compound	method	nearest neighbours (Ge–O) [Å]	nearest neighbours (Eu–O) [Å]	nearest neighbours (Na–O) [Å]
olivine-type NaEuGeO$_{4}$	r2SCAN meta-GGA	1.73	2.25	2.39